Computed values

| Formula | Symmetry | Case | Theory | Remark | Result | experiment |
|---|---|---|---|---|---|---|
| TiBaO3 | Pm, monoclinic | La on the Ba site, 1 in every 6 substituted | PBEsol | - | substitution energy -1.36 eV | - |
| Au2InGa2 | P63/mmc | neutral Au vacancy, 30-atom cell | PBE | - | density of states within about 0.4 eV of the Fermi level 0.408 states/eV per atom | - |
| Zr2N | P42/mnm | neutral O interstitial, 24-atom cell, Zr-rich | PBE | doubtful: it includes the strain energy of another functional's geometry | defect formation energy -4.31 eV | - |
| TaSnSe4 | C2/m | sheet, 1 layer | PBE+D3(BJ) | - | work function 5.29 eV | - |
| NbScSr2O6 | I4/m, tetragonal | neutral O vacancy defect (6-fold site), supercell of 30 atoms | PBE | - | mean outward shift of the defect site's first shell of neighbours 0.032 Å; largest shift of a host atom 0.049 Å | - |
| NiCoSi4 | - | thin film exposing the (100) face, ≈8-Å-thick layer, film plane {110} in the underlying cubic frame, outermost Co exchanged for Ir | PBEsol | - | work function 5.04 eV | - |
| hexagonal ReB2 | P63/mmc, hexagonal | P on the B site, 25% P substitution | SCAN | - | density of states within about 0.4 eV of the Fermi level 0.305 states/eV per atom | - |
| AuCoSi2 | Pmn21, orthorhombic | (100)-oriented surface, t_film = 3.5 Å | PBEsol | - | work function 4.84 eV | - |
| MgO | Fm-3m | (110) surface, 9.0 Å film | PBE | - | mean distance to the nearest neighbour 2.048 Å; distance between the film's outermost nuclei 7.423 Å; shortest distance between two atoms 2.017 Å | - |
| GaSb | - | (110)-oriented surface, t_film = 4.3 Å | WC | - | electron affinity 3.87 eV | electron affinity = 4.06 eV (single crystal, (110) face, photoelectric threshold minus gap) |
| Ru2BiTiO6 | R3, rhombohedral | - | WC | - | largest spin moment on one atom 0.002 μB | - |
| SnGeO4 | P21/c | - | SevenNet-0 (machine-learned potential) | - | volume 10.3 Å³ per atom | - |